Relaxed structures from a DFT study of an O vacancy near the interface of amorphous ZrO2 on amorphous SiO2

They can include metastable forms and reference structures, such as a clean host or a free molecule. Learned potentials proposed many of the starting structures, and made any amorphous part.

A periodic cell (O149Si35Zr40, charge +1, net moment 1 μB), relaxed in r2SCAN:
224
Lattice="11 0 0 0 11 0 0 0 24.5741" pbc="T T T"
Si 8.155 2.262 0.059
O 6.892 3.393 0.084
Zr 7.924 7.27 0.17
Zr 3.117 10.629 0.244
O 7.222 1.006 0.53
O 0.66 8.588 0.527
O 1.133 3.242 0.592
Zr 4.268 7.492 0.922
O 9.251 2.793 1.131
Zr 10.599 4.711 1.151
O 1.432 0.241 1.331
O 8.702 5.634 1.277
O 6.154 8.022 1.324
Zr 10.702 10.208 1.365
O 8.969 8.565 1.518
Zr 7.321 10.042 1.594
Zr 5.634 1.905 1.711
O 3.822 0.794 1.851
O 3.368 9.219 1.936
O 9.051 0.13 2.144
Zr 2.166 2.097 2.097
O 4.144 3.289 2.246
O 0.548 6.015 2.385
O 3.407 6.612 2.524
O 5.901 0.062 2.684
O 7.046 2.631 2.855
Zr 7.8 4.62 2.942
O 0.166 9.04 3.079
O 0.277 1.672 3.169
O 9.885 4.13 3.204
Zr 9.235 1.94 3.293
O 1.839 3.662 3.442
Zr 1.713 7.668 3.352
O 5.846 5.276 3.47
O 7.596 9.213 3.506
Zr 3.907 10.48 3.531
Zr 3.844 4.829 3.599
Zr 9.314 8.115 3.589
O 8.177 6.462 3.986
O 2.757 1.052 4.125
Zr 0.343 5.034 4.391
O 2.92 8.817 4.545
O 8.332 0.558 4.691
O 2.2 6.014 4.668
O 10.944 7.132 4.708
Zr 1.216 2.08 5.072
O 5.098 10.175 5.131
O 7.494 4.205 5.206
Zr 7.099 9.893 5.338
O 9.961 2.577 5.406
O 3.971 3.708 5.429
Zr 6.55 6.077 5.356
O 0.258 0.302 5.631
O 4.518 6.235 5.6
O 9.043 8.695 5.643
O 6.319 8.036 5.754
O 1.331 3.933 5.887
O 10.209 5.268 6.127
Zr 4.29 8.377 6.199
Zr 9.325 0.778 6.408
Zr 2.778 5.275 6.641
Zr 8.788 3.96 6.67
Zr 10.003 7.227 6.656
O 2.24 1.571 6.975
Zr 4.178 2.408 6.959
O 8.021 6.152 7.025
O 3.055 9.821 7.128
Zr 1.19 10.404 7.139
O 7.631 10.73 7.139
O 0.594 8.403 7.283
O 8.284 2.154 7.418
O 5.025 0.64 7.501
O 3.282 7.102 7.597
O 5.857 3.048 7.946
O 1.15 5.776 7.901
O 5.159 8.915 8.004
O 10.274 10.811 8.003
O 3.341 3.894 8.128
O 0.211 3.075 8.291
Zr 6.781 1.125 8.498
O 5.755 5.855 8.484
O 8.888 4.31 8.795
Zr 1.689 7.568 8.886
O 1.731 0.066 9.007
O 9.82 6.781 9.019
Zr 3.931 10.519 8.968
Zr 1.727 2.12 9.148
Zr 7.75 6.092 9.133
Zr 10.919 4.743 9.307
Zr 4.92 7.543 9.431
O 3.718 1.677 9.567
Zr 5.097 4.168 9.581
O 3.174 8.708 9.695
O 6.996 7.822 9.809
O 6.027 10.635 9.78
O 8.547 1.15 9.879
O 0.434 8.992 9.936
Zr 10.306 10.807 9.958
O 3.724 6.001 10.195
O 6.127 2.344 10.383
O 1.009 6.316 10.449
O 6.923 4.742 10.455
O 1.49 3.756 10.569
O 0.312 1.371 10.703
Zr 8.128 3.032 10.722
O 9.128 9.388 10.905
Zr 10.38 7.643 11
O 9.946 3.957 11.112
Zr 7.071 9.509 11.104
O 4.067 3.832 11.383
O 5.108 8.496 11.382
O 3.884 10.781 11.467
Zr 4.387 1.811 11.668
Zr 2.627 5.282 11.704
O 8.743 6.631 11.728
Zr 0.297 2.845 12.149
Si 4.167 9.438 12.328
O 7.369 10.935 12.408
O 2.446 2.033 12.528
O 8.193 2.416 12.602
O 0.448 7.353 12.651
O 7.162 8.184 13.034
O 2.872 8.758 13.027
O 5.661 1.771 13.154
Si 8.261 6.97 13.225
Si 7.211 1.289 13.268
O 3.464 6.056 13.334
O 0.993 4.418 13.361
O 5.166 9.767 13.603
O 0.315 1.796 13.844
Si 1.895 1.47 13.97
O 7.65 5.73 14.048
O 9.404 7.683 14.135
O 2.135 10.916 14.104
Si 0.016 7.505 14.192
Si 6.184 8.707 14.281
Si 2.237 9.364 14.41
O 9.659 4.248 14.69
Si 4.346 6.117 14.68
O 5.421 7.358 14.703
O 7.623 0.992 14.799
Si 0.247 4.654 14.825
O 5.038 4.652 14.837
O 0.774 8.799 14.768
O 2.738 2.214 15.108
O 0.399 6.238 15.103
Si 8.294 4.897 15.298
O 7.164 9.422 15.349
O 3.2 9.146 15.679
O 7.206 3.854 15.911
Si 7.805 10.839 15.899
O 0.752 3.899 16.15
O 3.542 6.331 16.085
Si 5.592 3.877 16.156
O 4.988 2.383 16.373
O 9.359 10.824 16.389
Si 3.44 1.937 16.541
O 8.699 5.939 16.48
O 3.181 0.419 16.99
O 0.41 1.386 17.033
Si 3.416 9.839 17.121
O 7.011 0.193 17.252
Si 0.998 2.881 17.383
O 5.044 4.691 17.468
Si 4.275 6.129 17.523
Si 10.111 0.59 17.614
O 2.6 2.826 17.608
O 4.934 9.703 17.566
O 5.485 7.166 17.79
Si 8.912 5.815 18.078
O 2.52 9.063 18.215
Si 6.218 10.282 18.301
O 9.22 1.726 18.38
O 8.848 4.258 18.454
O 10.268 6.539 18.569
O 3.184 6.46 18.675
O 0.273 3.345 18.758
O 7.027 8.975 18.82
O 10.466 10.52 18.781
O 7.747 6.479 18.927
Si 6.505 7.454 19.004
Si 9.707 3.088 19.114
Si 2.63 7.867 19.307
O 5.911 0.208 19.585
O 1.19 7.606 19.914
Si 10.649 7.202 19.997
Si 9.863 10.161 20.247
O 9.816 8.551 20.359
O 5.863 7.141 20.453
O 3.59 8.364 20.535
O 8.39 10.776 20.471
O 9.479 3.057 20.722
Si 6.954 0.425 20.797
O 7.101 2.007 21.064
O 10.389 6.125 21.197
Si 4.637 7.504 21.431
O 10.795 10.844 21.388
Si 8.252 2.901 21.75
O 3.854 6.183 21.95
O 6.319 10.747 22.102
O 7.582 4.292 22.25
O 0.858 7.514 22.721
O 5.295 8.356 22.668
Si 10.537 6.517 22.77
Si 0.267 0.26 22.864
O 0.847 1.788 22.863
O 2.435 4.025 22.949
O 5.014 4.083 23.005
O 8.746 2.179 23.133
Si 3.704 5.051 23.114
O 1.57 10.209 23.187
O 9.226 7.294 23.284
Si 6.042 9.688 23.256
Si 6.504 4.489 23.45
Si 1.849 2.732 23.737
Si 1.456 8.588 23.722
O 10.789 5.319 23.836
O 6.549 5.974 24.027
O 3.038 8.518 24.085
O 7.387 9.296 24.076
O 10.262 10.938 24.066
O 2.996 1.744 24.336
O 5.073 10.375 24.373
O 3.699 5.824 24.524

A periodic cell (O149Si35Zr40, charge +2), relaxed in HSE06:
224
Lattice="11 0 0 0 11 0 0 0 24.5741" pbc="T T T"
Si 8.163 2.262 0.053
O 6.914 3.397 0.099
Zr 7.904 7.311 0.152
Zr 3.162 10.649 0.277
O 7.231 1.032 0.613
O 1.115 3.267 0.637
O 0.698 8.59 0.581
Zr 4.256 7.494 0.984
O 9.318 2.768 1.066
Zr 10.523 4.659 1.148
O 8.62 5.668 1.343
O 6.146 8.019 1.333
O 1.47 0.222 1.429
Zr 10.744 10.195 1.379
O 8.945 8.583 1.544
Zr 7.347 10.047 1.627
Zr 5.708 1.935 1.831
O 3.89 0.832 1.865
O 3.498 9.284 1.927
Zr 2.206 2.105 2.107
O 9.088 0.13 2.171
O 4.2 3.287 2.349
O 0.455 5.914 2.436
O 3.328 6.626 2.564
O 5.962 0.14 2.747
O 7.23 2.755 2.877
Zr 7.711 4.793 2.972
O 0.131 9.013 3.111
O 0.24 1.724 3.188
O 9.691 4.095 3.234
Zr 9.267 1.88 3.306
Zr 1.645 7.623 3.432
O 1.836 3.656 3.452
O 5.798 5.343 3.481
O 7.589 9.235 3.53
Zr 3.9 10.501 3.537
Zr 9.299 8.139 3.635
Zr 3.785 4.841 3.654
O 8.127 6.492 4.037
O 2.722 1.061 4.095
Zr 0.257 4.996 4.402
O 2.883 8.823 4.511
O 8.369 0.548 4.694
O 2.127 5.985 4.692
O 10.906 7.1 4.716
Zr 1.22 2.089 5.093
O 5.085 10.16 5.112
O 7.402 4.259 5.24
O 9.906 2.605 5.403
Zr 6.492 6.108 5.441
Zr 7.087 9.887 5.369
O 3.902 3.723 5.461
O 0.22 0.355 5.645
O 4.467 6.242 5.608
O 9.009 8.661 5.671
O 6.273 8.056 5.779
O 1.262 3.936 5.881
O 10.124 5.274 6.111
Zr 4.239 8.405 6.199
Zr 9.294 0.832 6.437
Zr 8.702 4.004 6.685
Zr 2.705 5.288 6.665
Zr 9.97 7.205 6.727
O 2.21 1.584 6.972
Zr 4.13 2.451 7.016
O 7.975 6.164 7.07
O 3.011 9.846 7.098
Zr 1.158 10.455 7.14
O 7.605 10.783 7.114
O 0.544 8.465 7.293
O 8.239 2.196 7.428
O 4.991 0.683 7.479
O 3.235 7.112 7.586
O 1.05 5.843 7.816
O 5.806 3.082 7.971
O 5.099 8.936 7.98
O 10.249 10.847 8.011
O 3.299 3.949 8.149
O 0.234 3.09 8.312
Zr 6.726 1.171 8.497
O 5.742 5.881 8.553
O 8.883 4.347 8.794
Zr 1.644 7.612 8.84
Zr 3.907 10.534 8.94
O 1.695 0.068 9.003
O 9.794 6.843 8.99
Zr 1.694 2.12 9.209
Zr 7.753 6.128 9.232
Zr 10.887 4.74 9.299
Zr 4.887 7.571 9.425
O 3.679 1.681 9.544
Zr 5.072 4.208 9.621
O 6.953 7.878 9.746
O 3.143 8.739 9.659
O 6 10.659 9.712
O 8.512 1.132 9.875
O 0.425 8.974 10.019
Zr 10.275 10.804 9.96
O 3.691 6.061 10.238
O 0.955 6.32 10.317
O 6.095 2.347 10.376
O 6.909 4.714 10.47
O 1.455 3.785 10.599
O 0.283 1.362 10.705
Zr 8.107 3.011 10.736
O 9.122 9.363 10.873
Zr 7.076 9.555 11.017
O 9.93 3.91 11.101
Zr 10.438 7.627 11.073
O 5.137 8.547 11.336
O 4.017 3.857 11.368
O 8.672 6.528 11.441
O 3.941 10.823 11.484
Zr 4.375 1.859 11.68
Zr 2.549 5.393 11.717
Zr 0.3 2.837 12.16
Si 4.238 9.479 12.325
O 7.343 10.931 12.362
O 2.427 2.011 12.524
O 0.855 7.005 12.536
O 8.154 2.401 12.595
O 7.225 8.134 12.925
Si 8.308 6.911 12.974
O 2.949 8.786 13.002
O 5.645 1.759 13.154
Si 7.187 1.26 13.259
O 3.494 6.059 13.316
O 0.975 4.346 13.422
O 9.691 7.686 13.419
O 5.251 9.724 13.603
O 0.3 1.757 13.823
Si 1.879 1.449 13.968
O 7.861 5.773 13.994
Si 0.216 7.353 13.976
O 2.112 10.897 14.107
Si 6.286 8.646 14.218
Si 2.277 9.351 14.374
Si 4.393 6.109 14.646
O 5.52 7.302 14.644
O 0.826 8.693 14.584
O 7.634 0.929 14.771
O 9.659 4.128 14.78
O 5.048 4.635 14.795
Si 0.228 4.578 14.873
O 2.719 2.184 15.114
O 0.258 6.192 15.063
Si 8.336 4.904 15.309
O 7.314 9.335 15.259
O 3.172 9.128 15.679
O 7.199 3.907 15.883
Si 7.87 10.773 15.858
O 3.597 6.357 16.045
Si 5.587 3.872 16.124
O 0.789 3.92 16.217
O 4.999 2.374 16.328
O 9.414 10.812 16.372
Si 3.459 1.915 16.529
O 8.721 5.963 16.479
O 3.229 0.398 16.984
O 0.441 1.383 17.03
Si 3.43 9.817 17.117
O 7.048 0.074 17.2
Si 1.036 2.861 17.419
O 5.016 4.665 17.43
Si 4.28 6.114 17.501
O 4.952 9.641 17.533
Si 10.145 0.585 17.606
O 2.638 2.793 17.618
O 5.502 7.113 17.817
Si 8.942 5.811 18.079
O 2.535 9.058 18.222
Si 6.238 10.21 18.271
O 9.241 1.717 18.356
O 8.924 4.247 18.406
O 3.169 6.448 18.628
O 10.276 6.552 18.596
O 0.313 3.292 18.802
O 7.027 8.916 18.843
O 10.514 10.536 18.788
O 7.758 6.419 18.94
Si 6.517 7.394 19.03
Si 9.732 3.066 19.108
Si 2.646 7.847 19.297
O 5.946 0.174 19.528
O 1.22 7.585 19.934
Si 10.674 7.211 20.02
Si 9.906 10.177 20.249
O 9.862 8.571 20.372
O 8.432 10.789 20.439
O 5.886 7.08 20.482
O 3.626 8.323 20.515
Si 6.978 0.402 20.743
O 9.459 3.042 20.707
O 7.085 1.984 21.019
O 10.401 6.157 21.238
Si 4.657 7.482 21.438
O 10.819 10.847 21.418
Si 8.228 2.866 21.724
O 3.862 6.184 21.992
O 6.373 10.705 22.049
O 7.571 4.254 22.239
O 5.307 8.359 22.661
Si 10.537 6.544 22.808
O 0.883 7.502 22.793
Si 0.299 0.259 22.889
O 0.866 1.791 22.902
O 2.44 4.045 23.015
O 5.02 4.083 23.044
O 8.693 2.125 23.112
Si 3.722 5.059 23.157
Si 6.037 9.704 23.227
O 1.6 10.209 23.235
O 9.247 7.352 23.321
Si 6.521 4.477 23.451
Si 1.834 2.756 23.787
Si 1.488 8.591 23.77
O 10.717 5.333 23.883
O 6.613 5.968 24.002
O 3.063 8.524 24.146
O 7.353 9.324 24.115
O 10.31 10.928 24.104
O 5.053 10.451 24.281
O 2.956 1.778 24.441
O 3.752 5.834 24.567

A periodic cell (O149Si35Zr40, charge +1, net moment 1 μB), relaxed in HSE06:
224
Lattice="11 0 0 0 11 0 0 0 24.5741" pbc="T T T"
Si 8.098 2.36 0.145
O 7.046 3.615 0.072
Zr 8.02 7.349 0.124
Zr 3.246 10.726 0.268
O 0.755 8.674 0.495
O 1.19 3.286 0.59
O 7.144 1.197 0.826
Zr 4.321 7.57 0.948
O 9.34 2.807 1.106
Zr 10.607 4.681 1.177
O 6.224 8.015 1.243
Zr 10.785 10.286 1.29
O 1.563 0.265 1.354
O 9.032 8.712 1.417
O 8.706 5.822 1.493
Zr 7.303 10.085 1.51
O 3.949 0.871 1.893
O 3.426 9.276 1.948
O 9.094 0.142 2.067
Zr 2.222 2.143 2.118
Zr 5.691 1.996 2.317
O 4.185 3.38 2.44
O 0.614 5.922 2.363
O 3.435 6.679 2.546
O 7.364 2.955 3.005
O 0.219 9.09 2.995
O 5.92 10.918 2.961
O 0.259 1.64 3.087
Zr 9.293 1.909 3.178
Zr 7.859 4.951 3.184
O 9.815 4.146 3.269
Zr 1.699 7.678 3.338
O 7.549 9.122 3.321
O 1.738 3.628 3.463
Zr 9.355 8.259 3.458
Zr 3.785 10.517 3.549
O 5.925 5.44 3.648
Zr 3.917 4.979 3.7
O 2.646 1.091 4.043
O 8.311 6.628 4.302
Zr 0.371 5.044 4.389
O 8.244 0.604 4.456
O 10.937 7.147 4.529
O 2.802 8.829 4.564
O 2.207 6.018 4.699
Zr 6.784 10.086 4.914
Zr 1.154 2.042 5.077
O 10.004 2.386 5.294
O 4.795 10.291 5.253
O 3.935 3.809 5.411
O 9.217 9.05 5.371
O 7.605 4.405 5.474
O 6.159 8.189 5.513
O 0.297 0.207 5.714
Zr 6.543 6.22 5.667
O 4.507 6.274 5.695
O 1.275 3.922 5.885
O 10.172 5.338 6.099
Zr 9.23 0.442 6.199
Zr 4.173 8.42 6.244
Zr 9.84 7.339 6.356
Zr 4.308 2.301 6.719
Zr 9.035 3.695 6.653
Zr 2.761 5.209 6.681
O 2.352 1.644 6.828
O 7.346 10.687 6.787
O 8.027 6.732 7.119
O 0.485 8.118 7.234
O 8.363 1.899 7.271
Zr 0.921 10.152 7.25
O 2.855 9.761 7.392
O 3.16 7.066 7.546
O 4.916 0.567 7.609
O 5.897 2.91 7.798
O 9.898 10.394 7.851
O 5.107 8.763 8.007
O 3.42 3.691 8.055
O 1.271 5.539 8.109
O 0.043 3.054 8.179
O 5.797 5.774 8.316
Zr 6.787 0.985 8.354
O 8.822 4.285 8.586
O 1.022 0.369 8.847
Zr 1.774 2.228 8.775
Zr 1.664 7.432 8.919
Zr 7.787 6.059 9.074
Zr 4.019 10.373 9.081
O 9.808 6.551 9.321
Zr 10.832 4.667 9.369
Zr 5.136 4.055 9.473
Zr 4.902 7.391 9.462
O 3.435 1.341 9.641
O 3.176 8.544 9.747
O 6.068 10.476 9.72
O 8.432 1.102 9.759
O 0.418 8.923 9.768
Zr 10.151 10.77 9.847
O 6.937 7.643 9.915
O 3.766 5.825 10.099
O 5.997 2.239 10.249
O 6.92 4.639 10.351
O 1.397 3.576 10.457
O 1.054 6.259 10.6
Zr 8.004 2.893 10.727
O 9.072 9.294 10.812
O 9.843 3.769 11.028
O 10.884 1.027 11.133
Zr 10.401 7.655 11.053
Zr 7.054 9.383 11.136
O 4.002 3.679 11.217
O 5.102 8.359 11.427
O 3.881 10.609 11.436
Zr 4.228 1.688 11.595
Zr 2.594 5.106 11.648
O 8.905 6.639 11.989
Zr 0.238 2.669 12.092
O 7.342 10.891 12.325
Si 4.174 9.32 12.367
O 2.37 1.924 12.516
O 7.957 2.398 12.596
O 0.382 7.741 12.731
O 5.499 1.608 13.076
O 7.24 8.205 13.126
Si 7.055 1.193 13.226
O 1.002 4.377 13.197
O 3.477 5.921 13.218
O 2.919 8.699 13.17
Si 8.358 7.031 13.434
O 5.207 9.742 13.576
O 0.306 1.878 13.925
Si 1.846 1.432 14
O 1.994 10.863 14.131
O 7.68 5.826 14.256
Si 0.048 7.578 14.292
Si 6.167 8.673 14.308
O 9.44 7.757 14.402
O 9.647 4.193 14.509
Si 2.285 9.355 14.528
Si 4.329 6.055 14.582
O 5.366 7.319 14.596
Si 0.241 4.591 14.66
O 7.485 0.905 14.751
O 5.059 4.62 14.794
O 0.435 6.163 14.931
O 0.917 8.695 15.05
O 2.777 2.15 15.081
Si 8.366 4.804 15.318
O 7.064 9.379 15.45
O 3.339 9.29 15.745
O 7.217 3.816 15.914
Si 7.682 10.835 15.924
O 0.705 3.864 16.019
O 3.512 6.309 15.973
Si 5.602 3.899 16.147
O 4.952 2.438 16.423
O 9.224 10.874 16.439
Si 3.406 1.985 16.558
O 8.989 5.615 16.565
O 0.325 1.409 17.03
O 3.133 0.501 17.097
O 6.835 0.256 17.223
Si 3.362 9.925 17.228
Si 0.916 2.918 17.306
O 5.074 4.784 17.414
Si 4.259 6.196 17.415
Si 10.031 0.627 17.634
O 2.517 2.904 17.552
O 5.43 7.286 17.651
O 4.79 9.78 17.888
Si 8.94 5.737 18.165
O 2.379 9.091 18.198
O 9.171 1.768 18.423
Si 6.176 10.361 18.372
O 3.173 6.516 18.569
O 0.192 3.43 18.664
O 10.257 6.496 18.686
O 7.699 6.568 18.66
O 8.734 4.291 18.832
O 7.036 9.047 18.76
O 10.402 10.552 18.789
Si 6.476 7.532 18.856
Si 9.703 3.083 19.213
Si 2.615 7.886 19.263
O 5.986 0.268 19.675
O 1.231 7.554 19.95
Si 10.688 7.197 20.067
O 5.872 7.173 20.314
Si 9.905 10.179 20.286
O 9.894 8.572 20.407
O 3.607 8.39 20.459
O 8.431 10.743 20.619
O 9.659 2.907 20.833
Si 7.024 0.479 20.875
O 7.211 2.062 21.037
O 10.454 6.151 21.294
Si 4.689 7.562 21.336
O 10.912 10.88 21.356
Si 8.369 2.865 21.806
O 3.934 6.26 21.935
O 7.773 4.309 22.208
O 6.33 10.918 22.21
O 5.364 8.471 22.521
Si 0.417 0.323 22.812
O 0.985 1.857 22.82
Si 10.648 6.585 22.841
O 1.02 7.504 22.775
O 5.174 4.191 22.923
O 2.578 4.096 23.008
Si 3.857 5.126 23.101
O 8.66 2.095 23.22
Si 6.093 9.73 23.238
O 1.71 10.269 23.158
O 9.4 7.453 23.335
Si 6.67 4.58 23.368
Si 1.946 2.796 23.748
Si 1.581 8.657 23.711
O 6.762 6.1 23.827
O 10.774 5.376 23.924
O 10.42 0.014 24.019
O 7.464 9.342 24.021
O 3.153 8.6 24.101
O 3.053 1.788 24.375
O 3.903 5.906 24.512
O 5.211 10.3 24.491

A periodic cell (O149Si35Zr40, charge +1, net moment 1 μB), relaxed in HSE06:
224
Lattice="11 0 0 0 11 0 0 0 24.5741" pbc="T T T"
Si 8.157 2.267 0.064
O 6.927 3.42 0.094
Zr 7.918 7.317 0.158
Zr 3.169 10.648 0.273
O 7.217 1.044 0.61
O 1.144 3.27 0.619
O 0.709 8.611 0.576
Zr 4.268 7.49 0.97
O 9.324 2.763 1.069
Zr 10.54 4.654 1.146
O 8.642 5.672 1.329
O 6.165 8.037 1.32
O 1.483 0.244 1.395
Zr 10.757 10.225 1.38
O 8.948 8.597 1.53
Zr 7.33 10.053 1.615
O 3.9 0.813 1.851
Zr 5.694 1.953 1.862
O 3.486 9.284 1.919
Zr 2.251 2.125 2.102
O 9.082 0.133 2.156
O 4.195 3.25 2.367
O 0.471 5.922 2.405
O 3.341 6.667 2.527
O 5.961 0.141 2.766
O 7.254 2.755 2.872
Zr 7.723 4.792 2.964
O 0.133 9.037 3.095
O 0.246 1.708 3.168
O 9.723 4.092 3.224
Zr 9.274 1.877 3.293
O 1.841 3.664 3.446
Zr 1.669 7.642 3.384
O 5.837 5.361 3.459
O 7.568 9.227 3.509
Zr 3.906 10.493 3.534
Zr 9.297 8.155 3.604
Zr 3.759 4.872 3.759
O 8.151 6.498 4.024
O 2.717 1.045 4.069
Zr 0.298 5.004 4.378
O 2.893 8.829 4.509
O 8.362 0.535 4.676
O 2.091 6.064 4.657
O 10.86 7.107 4.677
Zr 1.214 2.051 5.077
O 5.073 10.161 5.129
O 7.457 4.248 5.215
Zr 7.069 9.874 5.35
O 9.943 2.565 5.391
Zr 6.507 6.083 5.394
O 4.056 3.601 5.453
O 4.47 6.199 5.548
O 0.231 0.302 5.63
O 9.008 8.682 5.641
O 1.325 3.906 5.845
O 6.26 8.034 5.756
O 10.188 5.246 6.102
Zr 4.231 8.369 6.206
Zr 9.301 0.779 6.413
Zr 8.763 3.955 6.65
Zr 2.797 5.184 6.609
Zr 9.992 7.204 6.636
O 2.216 1.529 6.94
Zr 4.162 2.382 7.001
O 8.018 6.166 7.012
O 3.015 9.782 7.134
Zr 1.167 10.414 7.14
O 7.614 10.737 7.107
O 0.563 8.4 7.245
O 8.243 2.155 7.378
O 5.009 0.609 7.531
O 3.289 7.058 7.59
O 1.102 5.774 7.88
O 5.837 3.022 7.965
O 5.125 8.893 7.991
O 10.259 10.815 7.986
O 3.289 3.815 8.202
O 0.234 3.067 8.297
Zr 6.757 1.115 8.508
O 5.757 5.826 8.457
O 8.9 4.311 8.744
Zr 1.67 7.547 8.822
O 1.712 0.066 8.986
O 9.798 6.765 9.017
Zr 3.916 10.483 8.978
Zr 1.74 2.123 9.146
Zr 7.746 6.071 9.107
Zr 10.927 4.74 9.284
Zr 4.904 7.51 9.406
O 3.705 1.598 9.592
Zr 5.106 4.148 9.582
O 3.161 8.662 9.673
O 8.541 1.155 9.839
O 6.975 7.783 9.79
O 6.034 10.604 9.769
O 0.42 8.983 9.886
Zr 10.312 10.795 9.934
O 3.776 5.953 10.202
O 6.124 2.321 10.369
O 6.942 4.713 10.42
O 1.018 6.317 10.424
O 1.484 3.746 10.571
O 0.309 1.354 10.685
Zr 8.129 3.004 10.709
O 9.121 9.38 10.849
Zr 10.382 7.643 10.963
O 9.941 3.914 11.075
Zr 7.068 9.468 11.079
O 4.066 3.784 11.359
O 5.104 8.471 11.358
O 3.877 10.74 11.454
Zr 4.38 1.77 11.652
Zr 2.648 5.243 11.669
O 8.776 6.637 11.749
Zr 0.299 2.829 12.12
Si 4.17 9.405 12.318
O 7.381 10.893 12.368
O 2.451 2.01 12.515
O 8.182 2.377 12.57
O 0.413 7.425 12.628
O 7.173 8.171 13.02
O 2.893 8.729 13.048
O 5.664 1.713 13.119
Si 7.212 1.24 13.231
Si 8.283 6.973 13.238
O 0.97 4.395 13.33
O 3.458 6.006 13.306
O 5.178 9.747 13.578
O 0.311 1.775 13.804
Si 1.885 1.447 13.947
O 7.666 5.742 14.069
O 2.119 10.892 14.075
Si 0.013 7.517 14.178
O 9.403 7.692 14.164
Si 6.185 8.685 14.259
Si 2.246 9.352 14.415
Si 4.342 6.096 14.648
O 9.65 4.234 14.683
O 5.409 7.338 14.655
O 7.636 0.944 14.759
Si 0.236 4.643 14.793
O 5.04 4.64 14.821
O 0.794 8.779 14.789
O 0.4 6.225 15.05
O 2.718 2.178 15.1
Si 8.299 4.89 15.309
O 7.152 9.392 15.34
O 3.203 9.171 15.694
O 7.198 3.859 15.915
Si 7.785 10.813 15.884
O 0.746 3.898 16.121
Si 5.583 3.875 16.147
O 3.55 6.329 16.054
O 4.965 2.389 16.361
O 9.322 10.806 16.423
Si 3.422 1.935 16.534
O 8.732 5.9 16.505
O 3.176 0.427 17.015
O 0.377 1.395 17.009
Si 3.385 9.847 17.146
O 6.943 0.182 17.201
Si 0.976 2.884 17.356
O 5.03 4.689 17.451
Si 4.284 6.136 17.491
Si 10.097 0.595 17.617
O 2.575 2.827 17.589
O 4.882 9.683 17.644
O 5.512 7.152 17.747
Si 8.92 5.801 18.104
O 2.467 9.069 18.221
Si 6.199 10.28 18.292
O 9.205 1.728 18.38
O 8.82 4.257 18.515
O 3.203 6.485 18.642
O 10.275 6.511 18.61
O 0.254 3.349 18.73
O 7.027 8.981 18.793
O 10.497 10.554 18.795
O 7.761 6.505 18.923
Si 6.507 7.461 18.973
Si 9.702 3.079 19.124
Si 2.629 7.867 19.301
O 5.942 0.214 19.576
O 1.214 7.555 19.937
Si 10.666 7.196 20.022
Si 9.903 10.175 20.256
O 5.854 7.147 20.414
O 9.865 8.568 20.358
O 3.589 8.366 20.525
O 8.427 10.779 20.47
O 9.512 3.026 20.736
Si 6.99 0.43 20.776
O 7.122 2.014 21.022
O 10.394 6.152 21.246
Si 4.649 7.516 21.411
O 10.829 10.844 21.413
Si 8.267 2.88 21.744
O 3.881 6.198 21.959
O 6.37 10.762 22.088
O 7.616 4.275 22.247
O 5.322 8.385 22.624
Si 10.544 6.543 22.813
O 0.888 7.504 22.791
Si 0.315 0.263 22.883
O 0.892 1.792 22.889
O 2.47 4.043 22.986
O 5.052 4.102 23.001
O 8.704 2.127 23.127
Si 3.745 5.068 23.125
Si 6.052 9.711 23.232
O 1.612 10.209 23.218
O 9.259 7.358 23.322
Si 6.544 4.495 23.443
Si 1.865 2.758 23.773
Si 1.496 8.595 23.764
O 10.73 5.327 23.875
O 6.619 5.987 23.991
O 3.071 8.522 24.131
O 7.378 9.325 24.093
O 10.321 10.936 24.092
O 5.076 10.418 24.315
O 2.994 1.782 24.415
O 3.768 5.839 24.532
